Computed values

With r²SCAN+rVV10, we obtain for the (100) surface plane of Sc4Sb3 (space group I-43d) an E_surf of 1.13 J m-2. Calculations on the (001) surface plane of SrNi2Cd (space group Pmma) with r2SCAN yield an E_surf of 0.50 J m-2. Calculations on the (20-1) surface plane of ordered Bi2Te0.5S2.5 (space group Cm) with r²SCAN+rVV10 yield an E_surf of 0.43 J m-2. With r2SCAN, we obtain for the (21-31) surface plane of Y3Pd2 (space group R-3) an E_surf of 1.08 J m-2. With LDA, we obtain for the (10-10) surface plane of Zr3O (space group R32) an E_surf of 2.13 J m-2. With r²SCAN+rVV10, we obtain for the (01-18) surface of MgHgTe2 (space group R3m) an E_surf of 0.36 J m-2. Calculations on the (114) surface plane of niobium phosphide (space group I41md) with r2SCAN yield an E_surf of 2.46 J m-2. With r2SCAN, we obtain for the (100) surface of Mo3Rh (space group Pm-3n) (another cut) an E_surf of 2.96 J m-2. Calculations on the (001) surface plane of La16CuO16Se3S8 (space group Cm) with r2SCAN (remark: may be polar) yield an E_surf of 0.75 J m-2. Calculations on the (111) surface plane of AgIr2S4 (space group Fd-3m) with r2SCAN yield an E_surf of 1.02 J m-2. Calculations on the (010) surface plane of Ag2HgGeTe3S (space group Cm) with r2SCAN yield an E_surf of 0.31 J m-2. With r²SCAN+U+rVV10, we obtain for the (11-20) surface plane of potassium nonachlorodimolybdate(III) (space group P63/m) an E_surf of 0.20 J m-2.